compound & symmetry & case & measured & method & result \\
\hline
ZnTe & F-43m & at 1 GPa & ZnTe (F-43m) at ambient pressure: band gap = 2.2 eV (approximate) & GW (G0W0 from PBE) & theoretical minimum direct band gap 1.873 eV \\
monoclinic CaCH2O3Cl & C2/m & -1% biaxial strain in the (001) plane & - & HSE06@PBE & theoretical minimum direct band gap 5.254 eV \\
GeBi2S2Te2 & I-4m2 & at 6 GPa & - & r2SCAN meta-GGA & volume 27 Å^3/atom \\
CdZnSe2 & P-4m2 & - & - & PBE+D4+SOC & volume 25 Å^3/atom \\